DFT results

Crystal & Space group & Case & Theory & Remark & Result \\
\hline
hexagonal Li₃P & - & +0.5% biaxial strain in the (11-20) plane & MACE-MPA-0+D3(BJ) (machine-learned potential) & - & lowest ω_opt(Γ) (< 0 if imaginary) 131.1 cm^-1 \\
Ba2AlTaO6 & Fm-3m & - & SCAN & doubtful: it includes the strain energy of another functional's geometry & enthalpy of formation -3.3 eV atom⁻¹ \\
Nb₂TiVO₈ & C2/m & +4.5% shear strain between [010] and [001] & DFT (PBE) & - & average DOS within approximately ±0.4 eV of the Fermi level 0.476 states/eV per atom; near-E_F spin polarization 56.20 %; largest on-site spin moment 1.794 μ_B; ΔE vs. the undeformed cell 6.759 meV/atom; shear stress 4.258 GPa \\
InAlN₂ & Pmn2₁ & - & SevenNet-l3i5 (machine-learned potential) & - & mean atomic volume 13 A^3/atom \\
Ga4TeSe3 & P3m1 & +1.2% uniaxial strain along [11-20] & vdW-DF-cx & - & computed bandgap energy 0.4 eV \\
WMo₂S₆ & P3m1 & -2% uniaxial strain along [11-20] & PET-OMAD-S+D3(BJ) (machine-learned potential) & - & ΔE vs. the undeformed cell 5.002 meV/atom; σ (uniaxial, tension positive) -4.941 GPa \\
TiZr₂Al & R3̄m & - & DFT (PBE) & - & average DOS within approximately ±0.4 eV of the Fermi level 1.004 states/eV per atom; largest on-site spin moment 1.218 μ_B \\
InAl₂P₃ & Pmm2 & - & HSE06@PBE & - & computed bandgap energy 2.2 eV \\
CsW3O9 & P6/mmm & +1% uniaxial strain along [0001], other dimensions held & SevenNet-l3i5 (machine-learned potential) & - & ΔE vs. the undeformed cell 2.083 meV/atom; σ (uniaxial, tension positive) 4.461 GPa \\
InBSb2 & P-4m2 & - & PET-MAD-S 1.6 (machine-learned potential) & - & lowest ω_opt(Γ) (< 0 if imaginary) 71.99 cm^-1 \\
Mg2TiO4 & P4122 & -3% biaxial strain in the (001) plane & AM05 & - & direction-averaged hole mass m_h (harmonic mean) 1.832 m₀; ΔE vs. the undeformed cell 13.15 meV/atom; mean in-plane stress (negative in compression) -6.573 GPa \\
KRbMn₂F₆ & Fm3̄m & - & DFT (PBEsol) & - & enthalpy of formation -2.5 eV atom⁻¹ \\
B2 TaRu & Pm3̄m & - & DFT (PBEsol) & - & average DOS within approximately ±0.2 eV of the Fermi level 1.488 states/eV per atom \\
hexagonal CdTe & P6₃mc & +1.5% uniaxial strain along [1-100] & Stillinger-Weber (force field) & - & lowest ω_opt(Γ) (< 0 if imaginary) 47.32 cm^-1 \\
Zn₄Sn₂SiGeN₈ & P1 & -2% biaxial strain in the (001) plane & DFT (PBE) & - & lattice constant a 5.244 Å; b 5.545 Å; c lattice constant 6.698 Å; ρ 6.068 g/cm3; ⟨d_NN⟩ 1.898 Å; shortest Zn–neighbor distance in the first coordination shell 2.019 Å \\
PbZn₃Te₄ & P3m1 & - & DFT (PBE) & - & enthalpy of formation -0.4 eV atom⁻¹ \\